Simulation summary

VS2 (R-3m), (0001)-plane biaxial strain: +1.6% | DFT-LDA (remark: doubtful) | energy relative to the unstrained cell 5.633 meV/atom | mean in-plane stress, positive in tension 3.243 GPa
NiAs-type IrSn (P63/mmc) | PET-OMAD-S (machine-learned potential) | shear modulus (Hill average) 50.87 GPa | Young's modulus (Hill average) 138.4 GPa | elastic constant C11 191.8 GPa | elastic constant C12 152.2 GPa | elastic constant C13 127.6 GPa | elastic constant C33 304.6 GPa
CaRhP (P-6m2) | r²SCAN | volume 19.4 Å³/atom
HgNa2SiS3Te (Cm) | MACE-MPA-0 (machine-learned potential) | volume 26.9 Å³/atom
BaSrZnP2 (Cmc21) | GGA-PBEsol | bulk modulus 49 GPa
InCu2Rh (P4/mmm), +2.4% [001] uniaxial strain | GGA-PBEsol (remark: without LO-TO splitting) | highest zone-center phonon 232 cm-1
ReAgO4 (I-4) | MACE-MPA-0 (machine-learned potential) | elastic constant C44 6.25 GPa | Poisson's ratio (Hill average) 0.330 | longitudinal speed of sound in a polycrystal 2.442 km/s | transverse speed of sound in a polycrystal 1.231 km/s | elastic Debye temperature 127.5 K
Al5Hf (Cmmm), +1% [001] uniaxial strain | GGA-PBEsol | lowest optical phonon at the zone centre (negative if imaginary) 152.1 cm⁻¹